First-principles data

Formula  Symmetry  Case  Theory  Remark  Result
Hf(NEt2)4 adsorbed on Si(100)-(2×1), with one OH and one H on each dimer, and every OH on the same side of the row  -  0.42 intact molecules per nm²  ωB97M-V//r2SCAN+rVV10  not checked against measurements; at best metastable, as a reacted form is lower in r2SCAN+rVV10  E_ads (negative for stable adsorption) -1.11 eV
a free-standing (001) film of 6 cation layers cut from polar orthorhombic (Pca21) HfO2  -  polar axis c, 1×2 cell, with 2 × (OH⁻ added on the positive face and H⁺ added on the negative face), doped with 1 Y for Hf and 1 interstitial H per 52 Å² cell, dopants in the outermost cation layer at the polarization's negative face  r2SCAN+rVV10  not checked against measurements; sensitive to the arrangement of H; the k-mesh can miss a band edge  IP of the P+ surface 6.87 eV; IE of the P⁻ face 5.61 eV; E_vac − E_CBM at the positive polar face 2.69 eV; electron affinity (negative polarization face) 1.44 eV; calculated E_gap (counting any surface states) 4.2 eV
bare Cu(111)  -  full inhibitor layer of tris(dimethylamino)(methyl)silane (bound by SiMe(NMe2)3 → SiC7H20N3* + ½ H2), 1.48 nm² cell, 2.0 molecules per nm²  r2SCAN+rVV10  this method missed its lab check on layers' densities and losses; the full layer is unfavourable at 200 °C and 100 Pa; this layer may not form  average energy change of the reaction per molecule -0.19 eV; reaction energy of putting back the most weakly held molecule -0.18 eV
InGaZnO4 (R3m) containing 1.4×10²¹ cm⁻³ of W_Zn defects (11.1% of Zn sites)  -  Ga and Zn ordered into separate layers, periodic C1h impurity centers in the neutral charge state, lattice vectors from r2SCAN before doping, SOC off  LAK on r2SCAN geometries  the same calculation in HSE06 missed its lab check  conductivity effective mass along c (pristine host, rigid-band model, same electron density) 0.957 m_0; rigid-band optical mass m*_opt perpendicular to c of the undoped crystal at matched electron density 0.535 m_0
the reactant complex of the gas-phase ligand exchange WOCl4 + BH3 → WH(O)Cl3 + BH2Cl  -  singlet  ωB97X-D3(BJ)  -  ΔS(298 K, 1 bar) relative to separated reactants -151.0 J/(mol K); bond length d_W–B of the additional bond between the two reacting species 2.44 Å; MBO of the extra W–B bond between the two reactants 0.29; bond length d_O–B of the additional bond between the two reacting species 1.52 Å; MBO of the extra O–B bond between the two reactants 0.66; Σq_Hirshfeld (atoms of reactant 1) 0.12 e
Y3Au2  P4/mbm, #127  crystal structure from r2SCAN  r2SCAN + SOC  -  ρλ along the a axis at constant λ 55.8 ×10⁻¹⁶ Ω m²; product of bulk resistivity and electron mean free path for current along c, with constant mean free path 21.6 ×10⁻¹⁶ Ω m²; ρ·λ (constant-MFP model, with ρ taken as 3/Tr σ) 36.5 ×10⁻¹⁶ Ω m²
2H-MoS2  P63/mmc  O on S's site next to interstitial H, 2H polytype, at the measured lattice, charge +1, C3v symmetry, local vibrational mode: the 3rd highest of 3  PBEsol  -  wave number within the harmonic approximation 505 1/cm
dissociative electron ionisation of an isolated SnBr molecule (products: Sn, Br⁺, 2 e⁻)  -  -  B2GP-PLYP-D3(BJ)//ωB97X-D3(BJ)  not checked against measurements; an atom's spin-orbit lowering may be too small  thermodynamic threshold (T = 0 K) 15.05 eV
F on O's site in amorphous In-Zn oxide (In:Zn = 1:1)  -  at an O site originally bonded to In at 2.08 Å, In at 2.12 Å, In at 2.15 Å, Fermi level at the conduction band minimum, against ½F2 and ½O2  DD-PBE0  a learned potential made the glass; not checked against measurements; one site in one model; may include the glass's own relaxation  E^f (q = +1) -1.02 eV; E^f (q = -1) -0.52 eV
bare W(110)  -  surface W atom (bonded to 10 W, and to O of the adsorbate; 0.1 Å above the adsorbate-free surface's top heavy atom; one of 2 alike) beside reacted Si(OEt)4 (split into C6H15O3Si (on W) and C2H5O (on W)), coverage 0.88 per nm²  RPBE ΔSCF on r2SCAN+rVV10 geometries  its lab check passed, but had no case like this; other products may be lower  EB(W 4f7/2) (EF = 0, calibrated to one experimental line) 31.34 eV; W 4f7/2 relative binding energy (substrate line set to zero) -0.06 eV
homogeneous gas reaction in which Nb(CH3O)5 and Al(CH3)3 swap ligands to yield Nb(CH3O)4(CH3) and Al(CH3O)(CH3)2  -  -  ωB97X-D3(BJ)  -  Nb–O interatomic distance for the bond that reacts in the first reactant 1.90 Å; Nb–O Mayer bond order in the first reactant (reacting bond) 0.96; Hirshfeld partial charge on the Nb atom of the first reactant 1.00 e; r(Al-C) for the reacting bond of reactant 2 1.96 Å; Al-C Mayer BO (reacting bond, reactant 2) 1.05; charge on the aluminum centre in the second reactant by Hirshfeld partitioning 0.59 e
ordered Sc0.125Al0.875N  Cm, #8  interstitial hydrogen atom (H_i), chemically ordered alloy  r2SCAN with HSE06 band edges  a lower state may be missing  highest stable charge state 1 e; lower limit of the stable charge states -1 e
α-quartz SiO2(0001) with 9.7 F per nm²  -  etch step (*O)SiF3 + CF2(g) → SiF3-CF2-*O (CF2 inserting into the Si-O back bond; once the site has reacted with 1 HF), 1.44 nm² cell  transition-state theory on HSE06-D3(BJ)//r2SCAN+rVV10 with a ωB97M-V cluster correction  r2SCAN+rVV10 missed its lab check on barriers  base-10 logarithm of the reaction rate in s⁻¹ per unoccupied site, starting from the gaseous reactant at 1 Torr and 25 °C -23.2; base-10 logarithm of the reaction rate in s⁻¹ per unoccupied site, starting from the gaseous reactant at 1 Torr and 250 °C -13.1; base-10 logarithm of the reaction rate in s⁻¹ per unoccupied site, starting from the gaseous reactant at 1 Torr and 600 °C -7.6; log10 of the rate constant in s⁻¹ for reaction from the adsorbed state at 25 °C -15.5; log10 of the rate constant in s⁻¹ for reaction from the adsorbed state at 250 °C -4.6
symmetric [1-100] tilt GB on the (11-23) plane in hcp Re  -  -  RPBE  not checked against measurements  work of separation per unit area 5.20 J m-2
an O vacancy near the interface of amorphous HfO2 on amorphous In2O3  -  0.3 Å into the amorphous In2O3 from interface 2, total charge 0, reaction: the O vacancy + H2 → 2 H on its cations  r2SCAN + harmonic transition-state theory  one path at one site in one model; an end point may not be fully relaxed; only H's modes are counted; no tunnelling; not checked against measurements  ratio of reverse rate constants for H and D, kr(H)/kr(D), at 125 °C 2.1; ratio of reverse rate constants for H and D, kr(H)/kr(D), at 400 °C 1.7
amorphous InGaZnO4 of low density (4.75 g/cm³)  -  H atom (of a hydroxyl; nearest O at 0.993 and 1.84 Å; its O has Zn at 2.01 Å (which has 4 O), Ga at 2.15 Å (5 O), In at 2.30 Å (5 O)) at interstitial H (charge +1; as a hydroxyl; nearest metals Zn at 2.5 Å, Ga at 2.6 Å, Zn at 2.6 Å, In at 2.6 Å and In at 2.8 Å)  LAK on r2SCAN geometries  such values missed their lab check, which had only other elements; a learned potential made the glass  ²H quadrupole coupling constant C_Q 0.213 MHz; quadrupole asymmetry parameter η 0.02